Compound; Symmetry; Method; Remark; Lowest zone-centre optic mode frequency (negative when imaginary) [cm-1]
hexagonal RbScTe2; P6_3/mmc; SevenNet-0 (machine-learned potential); -; 23.79
tetragonal Ni3PdV2; P4/mmm; r2SCAN; -; 93.45
trigonal F6GaKNi; P312; PET-OMat-S (machine-learned potential); -; 100.7
orthorhombic Co5Mo; Cmmm; PBEsol; -; 172.9
cubic Co5Ti; F-43m; PET-OMat-S (machine-learned potential); -; 44.06
orthorhombic Ag2SeSiTe2; Cmc2_1; PET-OMat-S+D3(BJ) (machine-learned potential); -; 14.60
monoclinic Ge3Hf2Zr2; C2/m; PET-OMAD-S (machine-learned potential); -; 81.36
tetragonal AgMgZr; P4/nmm; PET-OMat-S (machine-learned potential); -; 71.89
cubic NiTa3; Pm-3n; PBEsol; -; 90.14
tetragonal As2Cu2Pb; I-42d; PET-OMAD-S (machine-learned potential); -; -78.64
CaAl2Te4; P-42m; PET-OMAD-S (machine-learned potential); -; 49.54
orthorhombic Fe2Mn; Immm; PBEsol; "not the ground state; doubtful"; 181.7